free-standing Hf0.5Zr0.5O2 slab (parent phase: monoclinic P21/c, orientation: (001), cation layers: 8), ordering: alternating Hf/Zr planes, surface substitution: O → 2 F, substitutions per face per cell: 2, cell area: 27 Å² | HSE06 on r²SCAN+rVV10 geometries (remark: not checked against measurements) | surface energy per unit area (mean of both faces, relative to the crystal and free HF and H2O at 0 K): -0.98 J m⁻² | E_rel w.r.t. bulk monoclinic P21/c, HF(g) and H2O(g) at 0 K: -202.7 meV per cation | bulk energy difference ΔE, parent phase minus monoclinic (P21/c) phase: 0.1 meV per cation | reaction energy ΔEr of the pristine film with HF, releasing H2O, per O replaced by 2 F (negative if favourable): -2.093 eV | abs(E_vac(top face) − E_vac(bottom face)): 0.11 eV | ionization energy shift with respect to the bare film (referenced to the bulk band edge, average of both faces): 1.89 eV
antipolar Pbca HfO2 (100) slab in vacuum (6 cation layers), H2O adsorbed on both surfaces at 2 per 26 Å² each, indexed to lattice parameters 10.0, 5.2 and 5.0 Å | LDA on r²SCAN+rVV10 geometries (remark: the same calculation in r2SCAN+rVV10 missed its lab check) | surface energy per unit area (mean of both faces, relative to the crystal and free H2O at 0 K): -0.45 J m⁻² | ΔE per adsorbed H2O with respect to the clean film (negative when adsorption is favored): -2.149 eV
a free-standing (101) film of 5 cation layers cut from tetragonal (P42/nmc) ZrO2, indexed on a 3.6 × 3.6 × 5.2 Å cell, with 3 HCl taken up on each face per 45 Å² cell | r²SCAN on r²SCAN+rVV10 geometries (remark: not checked against measurements) | surface energy per unit area (mean of both faces, relative to the crystal and free HCl at 0 K): -0.19 J m⁻² | energy above the monoclinic bulk (space group P21/c), with HCl referenced to the free molecule at 0 K: 26.2 meV per cation | bulk energy difference ΔE, parent phase minus monoclinic (P21/c) phase: 79.8 meV per cation | ΔE per adsorbed HCl with respect to the clean film (negative when adsorption is favored): -1.350 eV